First-principles data

At the rev-vdW-DF2 on r²SCAN+rVV10 geometries level, the reaction Si-O + HF → Si-F + H-O of one molecule with one Si-O bond in H-free amorphous silicon oxycarbide with 9 at.% C (Si₄₂C₁₀O₆₄ model) (at one 1.67 Å bond picked for a low transition state, with the attacked Si bonded to 4 O, and the leaving O to 2 Si at an angle of 133° to the bond) (remark: barely checked against measurements; the glass is a bond-switching model; probably about 0.2 eV too low, to judge by coupled cluster on molecules) shows a barrier height ΔE‡ relative to the infinitely separated molecule and glass of 0.17 eV and an Ea (from the molecule's lowest state next to the bond) of 0.68 eV. At the PBE0-D3(BJ)//ωB97X-D3(BJ) level, the gas-phase protolysis Ir(MeCp)(cod) + HCOOH → Ir(HCOO)(cod) + MeCpH (MeCpH: 1-methylcyclopentadiene, cod: 1,5-cyclooctadiene) (remark: the same calculation in ωB97M-V missed its lab check on activation energies; part of the path wasn't followed, so the barrier may be higher) shows a Δ‡H at 298 K (singlet PES, referenced to separated reactants) of 99.6 kJ mol⁻¹. According to DFT-r2SCAN, an interstitial O atom (Oᵢ) in c-BN (charge -2) has an onsite force constant Φii of the oxygen atom along any direction of 45.2 eV/Å². According to HSE06 ΔSCF on r²SCAN geometries, an In atom (neighbours O at 2.06, 2.19, 2.24 and 2.32 Å; H at 1.73 Å; nearest metal Zn at 2.94 Å; 1.73 Å from the defect) at an O vacancy holding one H (charge +1; as H on metal; the missing O was bonded to 3 Ga and 1 Zn; nearest metals Ga at 2.1 Å, Zn at 2.2 Å, Ga at 2.4 Å, Ga at 2.5 Å and Ga at 3.1 Å) in low-density a-InGaZnO₄ (ρ = 5.53 g/cm³) (remark: not checked against measurements; a learned potential made the glass; the structure isn't a minimum in HSE06; without the cell's charged background, about 0.2 eV higher per unit of positive charge) has a ΔEB(In 3d) with respect to the pristine-film In average of 0.19 eV. According to transition-state theory on HSE06-D3(BJ)//r²SCAN+rVV10 with a ωB97M-V cluster correction, the etch step (*N)2SnF2 + HCl(g) → (*N)SnClF2 + *NH (HCl breaking the Sn-N back bond; once the site has reacted with 1 HF; Sn in place of the reacting Si atom; the site also has a dative bond to *NH2) on β-phase Si₃N₄ (0001) surface functionalized with NH₂ at 6.0 groups/nm² and NH at 6.0 groups/nm² (1.50 nm² cell) (remark: r2SCAN+rVV10 missed its lab check on barriers; a higher saddle may lie on the way; a lower adsorbed state, with the proton already passed, may exist; a proton is already shared or passed in the adsorbed state) has a log10 of the forward rate constant (s⁻¹) at 25 °C, starting from the adsorbed reactant of -35.1, a log10 of the forward rate constant (s⁻¹) at 250 °C, starting from the adsorbed reactant of -14.7 and a log10 of the forward rate constant (s⁻¹) at 600 °C, starting from the adsorbed reactant of -3.7. At the ωB97X-D3(BJ) level, the gas-phase ligand exchange WF6 + TiCl4 → WClF5 + TiCl3F shows an entropy change at 298 K and 1 bar from the separated reactants to the singlet activated complex of step 2 of 2 of -170.5 J/(mol K) and a zero-point part of the activation enthalpy with respect to the separated reactants in step 2 of the 2-step singlet mechanism of 4.8 kJ mol⁻¹. At the LAK on r²SCAN geometries level, an In atom (bonded to 6 O; 2.94 Å from the defect) at interstitial H (charge +1; as a hydroxyl; nearest metals In at 2.9 Å, In at 2.9 Å, In at 2.9 Å, In at 3.1 Å and In at 3.1 Å) in In₂O₃ (amorphous) (remark: such values missed their lab check, which had only other elements; a learned potential made the glass) shows a C_Q (e²qQ/h) of ¹¹⁵In of -246 MHz. According to RPBE ΔSCF on r²SCAN+rVV10 geometries, a Si atom (in C3H9Si; bonded to 3 C, and to O of the surface) of reacted SiHMe3 (split into C3H9Si (on O) and H (on O)) on O-covered Ir(111) (0.25 ML, fcc sites, 2×2) (coverage 0.98 per nm²) (remark: its lab check passed, but had no case like this; other products may be lower) has a Si 2p3/2 core-level binding energy relative to EF (calibrated against one experimental peak) of 100.84 eV. According to BEEF-vdW on rev-vdW-DF2 geometries, an ordered monolayer of the phosphonic acid C4H11O3P (R-PO(OH)2 → RPO3H* + H*, R = butyl, H* on a surface anion) on TiO₂ (anatase, (101) surface, no adsorbates) (3.45 molecules per nm², 2 per cell) (remark: this kind of calculation missed its lab check; such changes were mostly too negative) has a work function change upon coating (vacuum level shift, no band bending) of -1.35 eV. According to optB88-vdW//rev-vdW-DF2, a (211)-oriented tetragonal CuAl₂ surface (I4/mcm) (outer planes as cut: Al/Al/Al/Cu at depths of 0.0/0.1/0.4/0.7 Å, axes: 6.0 × 6.0 × 4.9 Å) (remark: not checked against measurements) has a surface energy per unit area (at mid-range chemical potentials) of 1.22 J/m2. At the unimolecular rate theory on r²SCAN-D4//PBE0-D3(BJ) level, gaseous cyclo[C(CO)CHCHCHCH] (10 Pa in 100 Pa of N2) (remark: the same calculation in ωB97M-V missed its lab check on main-group rates; faster routes may be missing) shows a log k upper limit (base 10, k in s⁻¹) for total one-step unimolecular decomposition at 100 °C of -28.7, a log k upper limit (base 10, k in s⁻¹) for total one-step unimolecular decomposition at 200 °C of -18.7, a log k upper limit (base 10, k in s⁻¹) for total one-step unimolecular decomposition at 300 °C of -12.2, a log k upper limit (base 10, k in s⁻¹) for total one-step unimolecular decomposition at 400 °C of -7.7 and a T(k_tot,upper = 0.01 s⁻¹) for one-step unimolecular decomposition of 590 °C. At the transition-state theory on PBE0-D3(BJ) level, the gas-phase reaction CoCp2 + HF → CoCpF + CpH (remark: not checked against measurements; a ground state's spin is unsure; the products need a change of spin; the barrier from the reactants' complex may be much higher) shows a log10(k′/s⁻¹), with k′ the pseudo-first-order rate constant at 100 Pa co-reactant and 200 °C of -5.3, a log10(k′/s⁻¹), with k′ the pseudo-first-order rate constant at 100 Pa co-reactant and 300 °C of -3.8 and a log10(k′/s⁻¹), with k′ the pseudo-first-order rate constant at 100 Pa co-reactant and 400 °C of -2.7.